Simulation summary

amorphous In-Ga-Zn oxide (In:Ga:Zn = 1:2:1), O atom (of a hydroxyl; neighbours Zn at 1.99 Å (which has 4 O), Zn at 2.03 Å (4 O), Zn at 2.09 Å (4 O); H at 0.967 Å; 0.97 Å from the defect) at interstitial H (charge +1; as a hydroxyl; nearest metals Zn at 2.5 Å, Zn at 2.5 Å, Zn at 2.5 Å, Ga at 3.2 Å and Ga at 3.2 Å) / LAK ΔSCF on r2SCAN geometries (remark: a learned potential made the glass; without the cell's charged background, about 0.2 eV higher per unit of positive charge) / O 1s BE shift vs. mean O BE of the defect-free film: 1.80 eV
OH-terminated amorphous InGaZnO4 (6.9 OH nm⁻²), O atom (bonded to H and C; donating an H bond to O) of intact adsorbed acetic acid, coverage 0.86 per nm² / r2SCAN ΔSCF on r2SCAN+rVV10 geometries (remark: not checked against measurements; one small patch, and a learned potential made the glass; the surface is metastable, as it has a lower form) / O 1s core-level shift (CLS) from the O with H and C as bonded neighbors in an isolated AcOH molecule: -1.83 eV / initial-state part of the O 1s shift (relative to O bonded to H and C in gaseous AcOH): -0.03 eV / final-state (screening) part of the O 1s shift (relative to O bonded to H and C in gaseous AcOH): -1.80 eV
dried amorphous SiO2, with strained, exposed Si and 1.4 free OH per nm², O atom (bonded to H and C; donating an H bond to O) of intact adsorbed CF3COOH, coverage 0.69 per nm² / HSE06 ΔSCF on r2SCAN+rVV10 geometries (remark: not checked against measurements; one small patch, and a learned potential made the glass; the surface is metastable, as it has a lower form; at best metastable, as a reacted form is lower; less sure, as electrons probably drifted into a level that the hole pulls down) / O 1s core-level shift (CLS) from the O with H and C as bonded neighbors in an isolated CF3COOH molecule: -0.21 eV
F-terminated α-Al2O3(0001) with a bridging F coverage of 15.3 nm⁻², O atom (bonded to F and 2 Al of the surface) of reacted atomic O (turned into FO (with F from the slab, on Al)), coverage 0.73 per nm² / HSE06 ΔSCF on r2SCAN+rVV10 geometries (remark: not checked against measurements; other products may be lower; less sure, as electrons probably drifted into a level that the hole pulls down) / O 1s chemical shift referenced to the oxygen atom bonded to 2 H in the free H2O molecule: 0.89 eV
aminated monoclinic HfO2(001), with 3.8 bridging NH2 and 3.8 bridging OH per nm², O atom (bonded to C, and to 2 Hf of the surface) of intact adsorbed acetic acid, coverage 0.95 per nm² / PBEsol ΔSCF on r2SCAN+rVV10 geometries (remark: not checked against measurements; the surface is metastable, as it has a lower form; at best metastable, as a reacted form is lower; a bond of the surface opens) / O 1s binding energy minus that of O bonded to C in gaseous AcOH: -2.23 eV
amorphous In-Ga-Zn oxide (In:Ga:Zn = 5:1:3), O atom (neighbours In at 2.13 Å (which has 5 O), Zn at 2.14 Å (5 O), In at 2.19 Å (6 O), In at 2.41 Å (6 O); 3.87 Å from the defect) at interstitial H (charge -1; as H on metal; nearest metals In at 2.0 Å, In at 2.1 Å, In at 2.3 Å, Zn at 2.8 Å and Ga at 3.4 Å) / LAK ΔSCF on r2SCAN geometries (remark: not checked against measurements; a learned potential made the glass; usually not the lowest form at this charge; without the cell's charged background, about 0.2 eV higher per unit of positive charge) / O 1s BE shift vs. mean O BE of the defect-free film: -0.62 eV